Simulation summary

## stannite Ag2CdSnSe4, (103) surface plane, top layer Se, then Sn, from the bulk band edges
r2SCAN+rVV10 results
ionization potential: 5.52 eV

## La11Y5O24 (C2), (011) surface plane, top layer 3 O, then 3 O and 6 O, from the bulk band edges
HSE06 results
ionization potential: 5.99 eV

## copper(I) tetracyanoborate (CuBC4N4) (P-43m), (211) surface plane, top layer N, then C (out of 3 C) and N, from the bulk band edges
r2SCAN results
ionization potential: 7.56 eV

## Bi3GaS6 (Cmc2_1), (010) surface plane, top layer 2 S, then S and 3 Bi, from the bulk band edges
r2SCAN+rVV10 results
ionization potential: 6.39 eV